Calculated properties

formula & symmetry & case & theory & remark & result & observed \\
\hline
LiAg₂Br₃ (100) surface & Cmmm, No. 65 & film thickness 8.4 Å & WC & - & surface energy γ 0.21 J m-2 & - \\
Bi₂Se₃ & - & Sb-for-Se substitution (3-fold site) in a sheet, Sb doping level: 8.33% & HSE06 & doubtful & vacuum work function 5.78 eV & - \\
BN & - & atomically thin sheet & HSE06 & - & conduction band minimum below the vacuum level 0.95 eV & - \\
Zr₂InC MAX phase (11-20) surface & - & film thickness 6.7 Å & PBEsol & - & surface energy γ 2.13 J m-2 & - \\
La₂C₃ & I-43d, No. 220 & neutral missing La atom, periodic cell with 40 atoms & PBE & - & average outward displacement of the defect's nearest neighbors 0.211 angstrom; largest displacement of a host atom 0.363 angstrom & - \\
thorianite (ThO₂) & - & F-for-O substitution, 1 out of 16 & HSE06 & - & theoretical largest gap near EF 5.556 eV; theoretical occupied-unoccupied gap 0.000 eV; total magnetization of the cell 1 Bohr magnetons; max. atomic spin moment ms 0.032 Bohr magnetons & undoped ThO2 (Fm-3m): band gap 5.75 eV \\
alpha-quartz GeO₂ (0001) surface & - & film thickness 9.6 Å & LDA & - & E_vac − E_VBM 8.44 eV & - \\
bixbyite In₂O₃ & Ia-3, No. 206 & neutral missing O atom, In-rich limit, 40-atom supercell & r2SCAN & - & formation energy E_f 1.20 eV & - \\